Computed values

wurtzite AlN (P6<sub>3</sub>mc, hexagonal), +1.5% [0001]/[1-100] shear strain by PET-OMat-S (machine-learned potential) => energy relative to the unstrained cell 0.833 meV/atom, shear stress 1.687 GPa
monoclinic Rh<sub>3</sub>Cu<sub>6</sub>In<sub>2</sub>Sn (C2/m, monoclinic) by optPBE-vdW => density of states within about 0.4 eV of the Fermi level 0.334 states/eV per atom, energy of mixing from RhCu2In and RhCu2Sn in the P4/mmm structure -7.724 meV/atom
tetragonal MgZr<sub>3</sub> (I4/mmm, tetragonal) by PBEsol (remark: without LO-TO splitting) => highest zone-center phonon frequency 270 cm-1
monoclinic LiO<sub>8</sub> (C2, monoclinic), (001) plane strained biaxially by -1.6% by HSEsol (remark: doubtful: the k-mesh, or the interpolation on it, may be too coarse) => density of states within about 0.2 eV of the Fermi level 0.187 states/eV per atom